Computed values

Q: What does DFT-r2SCAN give for the (013) twin grain boundary in MnP-structured NiSi?
A: The shortest Ni–Ni interatomic distance is 2.57 angstrom, the min. Ni-Si interatomic distance, d_min is 2.19 angstrom and the shortest Si–Si interatomic distance is 2.60 angstrom.